With RPBE//r2SCAN+rVV10, we obtain for an inhibitor layer of butyl(dimethylamino)dimethylsilane (bound by SiMe2(nBu)(NMe2) → SiC8H20N* + ½ H2) on bare Mo(110) (1.54 nm² cell) (remark: r2SCAN+rVV10 missed its lab check on layers' densities and losses) a reaction energy per additional molecule on increasing the coverage from 0 to 0.7 nm⁻² of 0.48 eV, a reaction energy per additional molecule on increasing the coverage from 0.7 to 1.3 nm⁻² of 0.88 eV and a reaction energy per additional molecule on increasing the coverage from 1.3 to 2 nm⁻² of 1.73 eV. Calculations on an ordered monolayer of the carboxylic acid C19H38O2 (R-COOH → RCOO* + H*, R = octadecyl, H* on a surface anion) on clean (0001) facet of α-phase Al2O3 with optB88-vdW on rev-vdW-DF2 geometries (remark: not checked against measurements; a small difference, which magnifies errors; at one density or more, a surface atom has sunk, which raises the work function, and another form may be as low) yield a ΔE_rxn per additional molecule for a coverage change from 2.56 to 3.41 nm⁻² (exothermic if negative) of -5.9 eV. With rev-vdW-DF2//r2SCAN+rVV10, we obtain for an inhibitor layer of butyl(dimethylamino)dimethylsilane (bound by SiMe2(nBu)(NMe2) → SiC8H20N* + ½ H2) on clean Cu(111) surface (simulation cell cross-section 1.48 nm²) (remark: r2SCAN+rVV10 missed its lab check on layers' densities and losses) a reaction energy per additional molecule on increasing the coverage from 0 to 0.7 nm⁻² of -0.22 eV, a reaction energy per additional molecule on increasing the coverage from 0.7 to 1.3 nm⁻² of -0.31 eV and a reaction energy per additional molecule on increasing the coverage from 1.3 to 2 nm⁻² of 0.43 eV. Calculations on an inhibitor layer of (diethylamino)trimethylsilane (bound by SiMe3(NEt2) + H* → SiC3H9* + C4H11N) on amorphous SiO2 film surface with an areal OH density of 4.1/nm² (simulation cell cross-section 1.45 nm²) with HSE06-D3(BJ)//r2SCAN+rVV10 (remark: r2SCAN+rVV10 missed its lab check on layers' densities and losses; one patch of a glass that a learned potential made; the slab has a lower form) yield a reaction energy per additional molecule on increasing the coverage from 0 to 0.7 nm⁻² of -1.16 eV, a reaction energy per additional molecule on increasing the coverage from 0.7 to 1.4 nm⁻² of -1.16 eV, a reaction energy per additional molecule on increasing the coverage from 1.4 to 2.1 nm⁻² of -0.91 eV, a reaction energy per additional molecule on increasing the coverage from 2.1 to 2.8 nm⁻² of -0.76 eV and a reaction energy per additional molecule on increasing the coverage from 2.8 to 3.4 nm⁻² of -0.43 eV. Calculations on an inhibitor layer of HCOOH (bound by HCOOH → CHO2* + ½ H2) on bare W(110) (1.48 nm² cell) with RPBE//r2SCAN+rVV10 (remark: r2SCAN+rVV10 missed its lab check on layers' densities and losses) yield a reaction energy per additional molecule on increasing the coverage from 0 to 0.7 nm⁻² of -1.31 eV, a reaction energy per additional molecule on increasing the coverage from 0.7 to 1.3 nm⁻² of -1.26 eV, a reaction energy per additional molecule on increasing the coverage from 1.3 to 2 nm⁻² of -0.92 eV, a reaction energy per additional molecule on increasing the coverage from 2 to 2.7 nm⁻² of -1.52 eV, a reaction energy per additional molecule on increasing the coverage from 2.7 to 4 nm⁻² of -1.16 eV and a reaction energy per additional molecule on increasing the coverage from 4 to 4.7 nm⁻² of -1.23 eV. Calculations on an ordered monolayer of the amine C10H6F17N (R-NH2 → RNH2*, R = 1H,1H,2H,2H-perfluorodecyl) on bare (-111)-oriented monoclinic HfO2 surface with BEEF-vdW on rev-vdW-DF2 geometries (remark: not checked against measurements; a small difference, which magnifies errors) yield a ΔE_rxn per additional molecule for a coverage change from 2.29 to 3.44 nm⁻² (exothermic if negative) of -1.2 eV. Calculations on an ordered monolayer of the phosphonic acid C8H19O3P (R-PO(OH)2 → RPO3* + H2, R = octyl) on bare Ru(0001) surface with BEEF-vdW on rev-vdW-DF2 geometries (remark: not checked against measurements; a small difference, which magnifies errors) yield a ΔE_rxn per additional molecule for a coverage change from 3.17 to 3.97 nm⁻² (exothermic if negative) of -2.3 eV and a ΔE_rxn per additional molecule for a coverage change from 3.97 to 4.54 nm⁻² (exothermic if negative) of -0.6 eV. With r2SCAN+rVV10 on rev-vdW-DF2 geometries, we obtain for an ordered monolayer of the silanetriol C2H8O3Si (O-H* + R-Si(OH)3 → O-Si(OH)2R* + H2O, R = ethyl) on (0001)-oriented β-Si3N4 functionalized with OH (6.0 nm⁻²) and NH (6.0 nm⁻²) (remark: not checked against measurements; the silanes aren't cross-linked; a small difference, which magnifies errors) a ΔE_rxn per additional molecule for a coverage change from 2.00 to 4.00 nm⁻² (exothermic if negative) of -0.6 eV. Calculations on an ordered monolayer of the carboxylic acid C7H6O2 (R-COOH → RCOO* + ½ H2, R = phenyl) on pristine TiN(100) with rev-vdW-DF2 (remark: not checked against measurements; a small difference, which magnifies errors) yield a ΔE_rxn per additional molecule for a coverage change from 3.20 to 3.74 nm⁻² (exothermic if negative) of -2.8 eV and a ΔE_rxn per additional molecule for a coverage change from 3.74 to 4.48 nm⁻² (exothermic if negative) of -2.8 eV.